{"formula": "Cd2Zn4STe5", "sg": "No. 1", "case": "Zn-site Al (Al_Zn) (site 2 of 4), 1 in 8", "xc": "r²SCAN", "remark": "doubtful: it includes the strain energy of another functional's geometry", "substitutional energy [eV]": 1.3}